| Crystal | Space group | Functional | Volume [Å³/atom] |
|---|---|---|---|
| B4 Co1 Y1 | #139 | r2SCAN | 10 |
| Au1 La1 Sn1 | #186 | r2SCAN | 26 |